DFT results

HISS gives B on Si's site next to interstitial H in β-Si3N4 (P63/m) (net spin 0 μB at charge 0 and 1 μB at charge -1, in a metastable form at charge -1) (remark: it has rearranged away from the named sites; one charge is never the lowest (negative U); such values missed their lab check) a Franck–Condon shift d_FC in charge state 0, from the geometry of charge state -1 of 1.62 eV and a Franck–Condon shift d_FC in charge state -1, from the geometry of charge state 0 of 1.19 eV. r2SCAN meta-GGA gives wurtzite-type AlN with erbium substituted on 41.7% of the cation sites (0 GPa, one Al₂₈Er₂₀N₄₈ quasirandom supercell, lowest of the unconstrained ferroelectric switching paths found, 48 formula units) (remark: not checked against measurements) a ΔE_sw (switching barrier) of 39.9 meV per formula unit.